r2SCAN+rVV10 gives AlMeCl2 adsorbed on Si(111), with one H on each top Si atom (coverage 0.87 per nm², intact) a shortest Al_ads–H_surf bond distance of 1.91 Å, a maximum change in Al–Cl bond length upon adsorption of 0.025 Å, a maximum change in Al–C bond length upon adsorption of 0.007 Å and a maximum change in C–H bond length upon adsorption of 0.002 Å.